DFT results

α-cristobalite SiO2(101) with 4.9 single silanols per nm², band of the skeletal bend at CH bonded to two C and Ru (mixed with the bend of CH bonded to two C and Ru; skeletal bend at Ru bonded to five C and two O; the higher in wavenumber of 2 such; one mode per cell) at the reacting site before the step O-Ru(C5H5)* + HCOOH → O-Ru(O2CH)* + CpH (earlier: RuCp2 binds at O-H and loses Cp as CpH), 1.6 nm² cell
functional: r2SCAN+rVV10
remark: such values missed their lab check in r2SCAN+rVV10
harmonic vibrational wavenumber ν̃: 824 1/cm